* gas-phase silylation TS for SnCl2 + SiH2Cl2 → Sn(SiHCl2)Cl + HCl, singlet path: ωB97X-D3(BJ) breaking Sn–Cl bond length 2.71 Å, Mayer bond order for the Sn-Cl bond being cleaved 0.49, breaking H–Si bond length 1.91 Å, Mayer bond order for the H-Si bond being cleaved 0.30, r_Sn–Si (forming bond) 2.80 Å, Mayer's bond order for the nascent tin-silicon bond 0.55
* Ga3≡N• dangling bond near the Al2O3/GaN(0001) interface, 1.1 Å into the GaN from interface 2, the N face, (000-1), of GaN against Al2O3, total charge 0, reaction: N• + H2 → N-H + H: LC-ωPBE (remark: one path at one site in one model; not checked against measurements) ΔE_rxn (separated reactants → separated products) -0.40 eV
* amorphous Ga2O3, Ga atom (bonded to 4 O; 2.50 Å from the defect) at interstitial H (charge +1; as a hydroxyl; nearest metals Ga at 2.4 Å, Ga at 2.4 Å, Ga at 2.5 Å, Ga at 2.5 Å and Ga at 2.6 Å): r2SCAN meta-GGA (remark: not checked against measurements; a learned potential made the glass; without the cell's charged background, about 0.2 eV higher per unit of positive charge; with the core hole its sign may differ) Ga 1s BE shift (initial state only) vs. mean Ga BE of the defect-free film -0.08 eV, initial-state chemical shift of the Ga 1s XPS binding energy from the same atom's defect-free value 0.17 eV
* PH3 adsorbed on a clean amorphous HfO2 surface, coverage 0.84 per nm², intact: r2SCAN+rVV10 (remark: not checked against measurements; one small patch, and a learned potential made the glass) adsorption energy (negative if bound) -1.11 eV